First-principles data

Compound  Symmetry  Theory  Number of electrons in occupied 5p states per Ba atom  DOS-weighted average of E − EF over occupied Ba 5p states [eV]  Number of electrons in occupied 5d states per La atom  DOS-weighted average of E − EF over occupied La 5d states [eV]  Number of electrons in occupied 4f states per La atom  DOS-weighted average of E − EF over occupied La 4f states [eV]
BaLaIn2  P4/mmm  r2SCAN  5.9  -14.23  2.2  -1.89  0.1  -1.00